Computed values

1. T-phase (P42/nmc) HfO2 (101) film with 5 layers of metal ions and vacuum on both sides, hkl relative to a 3.6 Å × 3.6 Å × 5.2 Å cell, unpassivated: PBEsol on r2SCAN+rVV10 geometries (remark: not checked against measurements) energy of the crystal that it was cut from relative to the bulk monoclinic (P21/c) phase 134.8 meV per cation
2. substrate-free ZrO2 film 5 cation layers thick, cut parallel to the (111) plane of the cubic Fm-3m crystal, in-plane lattice relaxed, with areas as cut, bare, held to its symmetry: PBEsol on r2SCAN+rVV10 geometries (remark: not checked against measurements) energy of the crystal that it was cut from relative to the bulk monoclinic (P21/c) phase 143.3 meV per cation
3. freestanding (001)-oriented nonpolar Pbcn Hf0.5Zr0.5O2 thin film with a thickness of 2 cation layers, pristine surface, alternating planes of hafnium and zirconium, indexed using lattice parameters 5.0, 5.7 and 5.2 Å: r2SCAN on r2SCAN+rVV10 geometries (remark: not checked against measurements) energy of the crystal that it was cut from relative to the bulk monoclinic (P21/c) phase 107.5 meV per cation